formula  case  theory  d(Cl_ads–Mo_surf), shortest [Å]  closest-contact distance r<sub>min</sub> from adsorbate Mo to surface Mo [Å]  z-position of the precursor Mo relative to the top heavy atom of the undisturbed layer [Å]  q<sub>Bader</sub> of the adsorbed molecule [e]
Mo(110) (clean surface)  MoCl5 adsorbed on a full inhibitor layer of pentanenitrile (bound by BuCN → C5H8N* + ½ H2; 2.6 per nm²), less one molecule per cell,, 1.54 nm² cell  r2SCAN+rVV10  2.52  2.62  -0.9  -1.91